{"formula": "aqueous-phase scission of the gallium–arsenic bond in Ga(OH)₂(H₂O)-AsH₂ (a molecular model for GaAs) by H₃PO₄", "case": "3 additional explicit water molecules, 1 M etchant, pathway in which the metal first binds the incoming group", "xc": "ωB97M-V/SMD//B3LYP-D4", "remark": "this method missed its lab check; in ωB97M-V/SMD it lies below a neighboring minimum, so is no barrier from that side; includes the metal's uptake of water; the metal may hold too few waters", "TS3 free energy vs. free reactants (Ga-As bond rupture, 25 °C) [kJ mol⁻¹]": -4.9}